Calculated properties

1. SbAlPAs in P-4m2: PET-MAD-S 1.6 (machine-learned potential) E_form 0.03 eV/atom
2. intermetallic TiIr in No. 65: PET-OMat-S (machine-learned potential) E_form -0.87 eV/atom
3. KGaSi in P63/mmc: HSE06 E_form -0.12 eV/atom
4. intermetallic Y2RuPtZn in No. 44: PBEsol E_form -0.70 eV/atom
5. CsCdCuSe2 (cesium cadmium copper selenide) in No. 67: WC (remark: doubtful: it includes the strain energy of another functional's geometry) E_form -0.64 eV/atom
6. Sr2CuO4 (strontium copper oxide) in No. 139: optB86b-vdW E_form -2.06 eV/atom
7. eta-Ti3N2 in R-3m: r2SCAN+SOC E_form -1.68 eV/atom
8. Zr3C2As in No. 194: r2SCAN+D3(BJ) E_form -1.18 eV/atom
9. intermetallic AlRhPdZn in No. 216: r2SCAN E_form -0.80 eV/atom
10. NaAuAl2Se4 (sodium gold aluminum selenide) in No. 82: PET-MAD-S 1.6 (machine-learned potential) E_form -0.88 eV/atom
11. intermetallic TiCu4Al3 in No. 139: r2SCAN E_form -0.24 eV/atom
12. InPS3 in Immm: r2SCAN E_form -0.35 eV/atom
13. CsCu3S2 in C2/m: PET-OMat-S (machine-learned potential) E_form -0.46 eV/atom
14. intermetallic Ca2AuCu in No. 225: r2SCAN E_form -0.41 eV/atom
15. NiB4 (nickel boride) in No. 166: RPA@r2SCAN E_form 0.03 eV/atom
16. In2GaAlTe4 (indium gallium aluminum telluride) in No. 5: LDA (remark: doubtful: it includes the strain energy of another functional's geometry) E_form -0.18 eV/atom
17. Ga3PNSb in No. 8: PBEsol E_form -0.04 eV/atom
18. K3F2Br in No. 71: SevenNet-0 (machine-learned potential) E_form -2.42 eV/atom
19. intermetallic BaSrPdGa in No. 160: PBEsol E_form -0.52 eV/atom
20. ZrMo3S5Te3 in P3m1: r2SCAN (remark: doubtful: it includes the strain energy of another functional's geometry) E_form -0.78 eV/atom
21. AuAsS in No. 8: HSE06+D3(BJ) (remark: doubtful) E_form 0.11 eV/atom
22. intermetallic MgPt2In in No. 139: TPSS E_form -0.66 eV/atom
23. ScPd2Cu in I4/mmm: r2SCAN E_form -0.70 eV/atom
24. TiHf2B6 (titanium hafnium boride) in No. 191: r2SCAN E_form -1.07 eV/atom